DFT results

Formula, Case, Method, Remark, Result
"aqueous cleavage of the Sn-O bond of Sn(OH)3-OZn(OH)(H2O)2 (a cluster model of an oxide of In, Ga, Zn or Sn, such as IGZO or ITO) by HCl", "3 further explicit waters, etchant at 1 mol/L, its parts already together, a path on which the metal first binds the new group", r²SCAN-D4/SMD//B3LYP-D4, "this method missed its lab check; the metal has fewer neighbors than in many solids, so may react far more easily than its film; the metal may hold too few waters; ωB97M-V's barriers on metals are below measured ones; forms with a further bridge, which can be much lower, were left out", "maximum Gibbs energy rise from the reactants or any minimum to a later transition state at 25 °C 62.1 kJ/mol; log₁₀(k_TST/s⁻¹) per bond (25 °C, [preassociated etchant] = 1 M) 1.9"
aqueous reaction of H₃PO₄ with Si(NH₂)₃–N(SiH₃)₂ (a molecular model of silicon nitride) to cleave the Si–N linkage, "3 further explicit waters, etchant at 1 mol/L, associative path", PBE0-D3(BJ)/SMD//B3LYP-D4, "this method missed its lab check; probably overstates the barrier, as another protonated group would leave first; ωB97M-V's Si-N barriers are far below those from measured etch rates", maximum Gibbs energy rise from the reactants or any minimum to a later transition state at 25 °C 64.1 kJ/mol; log10 of the Eyring rate constant per bond (s⁻¹) at 25 °C and 1 M etchant 1.6
aqueous-phase hydrolysis of the W-O linkage by H₃O⁺ in the WO₂(OH)-OWO₂OH cluster representing WO₃, "3 further explicit waters, etchant at 1 mol/L, hydrolysis", LC-ωPBE-D3(BJ)/SMD//B3LYP-D4, "this method missed its lab check; probably too high, as the hydronium must stay beside the bond; the metal has fewer neighbors than in many solids, so may react far more easily than its film; the metal may hold too few waters; ωB97M-V's barriers on metals are below measured ones; forms with a further bridge, which can be much lower, were left out", maximum Gibbs energy rise from the reactants or any minimum to a later transition state at 25 °C 49.1 kJ/mol; log10 of the Eyring rate constant per bond (s⁻¹) at 25 °C and 1 M etchant 4.2
Si–O bond cleavage in the low-k organosilicate cluster model Si(OSiH₃)₂(CH₃)–OSiH₃ by HF with HCl in aqueous solution, "3 further explicit waters, etchant at 1 mol/L, its parts already together, associative path", ωB97M-V/C-PCM//B3LYP-D4, this method missed its lab check, "maximum Gibbs energy rise from the reactants or any minimum to a later transition state at 25 °C 84.2 kJ/mol; log₁₀(k_TST/s⁻¹) per bond (25 °C, [preassociated etchant] = 1 M) -2.0"
"Ga–O bond-breaking reaction with two HF in aqueous etching of Ga₂O₃, modeled by the Ga(OH)₂(H₂O)-OGa(OH)₂(H₂O) cluster", "3 further explicit waters, etchant at 1 mol/L, its parts already together, a path on which the metal first binds the new group", r²SCAN-D4/SMD//B3LYP-D4, "this method missed its lab check; the metal has fewer neighbors than in many solids, so may react far more easily than its film; the metal may hold too few waters; ωB97M-V's barriers on metals are below measured ones; forms with a further bridge, which can be much lower, were left out", "maximum Gibbs energy rise from the reactants or any minimum to a later transition state at 25 °C 41.0 kJ/mol; log₁₀(k_TST/s⁻¹) per bond (25 °C, [preassociated etchant] = 1 M) 5.6"
Si–O bond cleavage in Si(OH)F₂-OSiH₃ (a cluster model of SiO₂) by HF₂⁻ in aqueous solution, "2 further explicit waters, etchant at 1 mol/L, an alternative to the lowest path found, associative path", ωB97M-V/C-PCM//B3LYP-D4, this method missed its lab check, maximum Gibbs energy rise from the reactants or any minimum to a later transition state at 25 °C 43.6 kJ/mol
cleavage of the Si–O bond of the borosilicate glass model cluster Si(OH)₃-OB(OH)₃⁻ by aqueous HF, "3 further explicit waters, etchant at 1 mol/L, associative path", r²SCAN-D4/SMD//B3LYP-D4, this method missed its lab check, maximum Gibbs energy rise from the reactants or any minimum to a later transition state at 25 °C 57.8 kJ/mol; log10 of the Eyring rate constant per bond (s⁻¹) at 25 °C and 1 M etchant 2.7
"aqueous cleavage of the Si-O bond of Si-OH at a corner of the cube Si8O12, whose other corners bear H (a cluster model of SiO2) by HF with H3O⁺", "3 further explicit waters, etchant at 1 mol/L, its parts already together, an alternative to the lowest path found, associative path", ωB97M-V/C-PCM//B3LYP-D4, this method missed its lab check, maximum Gibbs energy rise from the reactants or any minimum to a later transition state at 25 °C 93.5 kJ/mol
the aqueous cleavage of the Ta-O bond of TaO(OH)2-OTaO(OH)2 (a cluster model of Ta2O5) by HO2⁻ (keeping its O-O bond), "3 further explicit waters, etchant at 1 mol/L, a path on which the metal first binds the new group", r²SCAN-D4/SMD//B3LYP-D4, "this method missed its lab check; rough, as its top isn't a saddle; the metal has fewer neighbors than in many solids, so may react far more easily than its film; the metal may hold too few waters; ωB97M-V's barriers on metals are below measured ones; forms with a further bridge, which can be much lower, were left out", Gibbs energy of activation at 25 °C taken as the largest increase from the reactants or any preceding minimum on or off the reaction path 67.5 kJ/mol; log10 of the Eyring rate constant per bond (s⁻¹) at 25 °C and 1 M etchant 1.0
Ge–Si bond cleavage in GeF₃-SiH₃ (a cluster model of SiGe) by HF₂⁻ in aqueous solution, "3 further explicit waters, etchant at 1 mol/L, associative path", PBE0-D3(BJ)/SMD//B3LYP-D4, this method missed its lab check; ωB97M-V's barriers for Ge and SiGe are far above those from measured etch rates, maximum Gibbs energy rise from the reactants or any minimum to a later transition state at 25 °C 137.0 kJ/mol; log10 of the Eyring rate constant per bond (s⁻¹) at 25 °C and 1 M etchant -11.2
"aqueous SiH₂(OH)-Ge(SiH₃)₃ + F⁻ reaction (Si–Ge cleavage, SiGe cluster model)", "3 further explicit waters, etchant at 1 mol/L, an alternative to the lowest path found, direct path with no adduct", LC-ωPBE-D3(BJ)/SMD//B3LYP-D4, this method missed its lab check; ωB97M-V's barriers for Ge and SiGe are far above those from measured etch rates, maximum Gibbs energy rise from the reactants or any minimum to a later transition state at 25 °C 82.4 kJ/mol
the aqueous cleavage of the Si-O bond of Si(OSiH3)(CH3)2-OSiH3 (a cluster model of a low-k organosilicate) by HF with H3O⁺, "3 further explicit waters, etchant at 1 mol/L, its parts already together, direct path with no adduct", LC-ωPBE-D3(BJ)/SMD//B3LYP-D4, this method missed its lab check, "maximum Gibbs energy rise from the reactants or any minimum to a later transition state at 25 °C 82.1 kJ/mol; log₁₀(k_TST/s⁻¹) per bond (25 °C, [preassociated etchant] = 1 M) -1.6"